First-principles data

Q: What does r²SCAN+rVV10 give for zinc-blende Ge<sub>0.5</sub>Si<sub>0.5</sub>?
A: The formation enthalpy is 0.0 eV per atom.

Q: What does DFT-r2SCAN give for Co6IrPd (space group Fm-3m)?
A: The magnetization M is 1.6 Bohr magnetons per atom.

Task: estimate the DFT-r2SCAN result for Ga<sub>2</sub>Mg<sub>2</sub>O<sub>5</sub> (space group P2<sub>1</sub>/m).
Answer: crystal density 4.96 g/cm^3, energy above the lowest-energy combination of other phases 27 meV atom⁻¹ and crystal binding energy relative to isolated atoms 5.08 eV per atom

Q: What does r²SCAN+U give for the BaMo<sub>2</sub>P<sub>4</sub>O<sub>14</sub> (010) surface (space group C2/c)?
A: The surface energy γ is 0.8 J m⁻².

Task: estimate the r²SCAN+rVV10 result for SnCu<sub>2</sub>O<sub>5</sub> (space group P2).
Answer: crystal density 6.41 g/cm^3, energy above the lowest-energy combination of other phases 109 meV atom⁻¹, crystal binding energy relative to isolated atoms 4.29 eV per atom and density of states at the Fermi level 0.13 per eV per atom

Task: estimate the DFT-r2SCAN result for TiSnWO7 (space group P-1).
Answer: mean atomic volume 12 Å³ per atom

Task: estimate the DFT-r2SCAN result for Al<sub>2</sub>Ba<sub>3</sub>N<sub>4</sub> (space group Pnma).
Answer: crystal density 5.45 g/cm^3 and crystal binding energy relative to isolated atoms 4.72 eV per atom
Measurements on Al2Ba3N4 (orthorhombic, Pnna) find a density of 5.457 g/cm³ (single crystal, calculated from lattice parameters).

Q: What does DFT-HSE06 give for RuScBiKO<sub>6</sub> (space group R3)?
A: The mean atomic volume is 13 Å³ per atom.